SevenNet-l3i5 (machine-learned potential) gives ZnCa [Pm-3m, No. 221] a total energy with respect to the Cmcm structure of 14.31 meV/atom.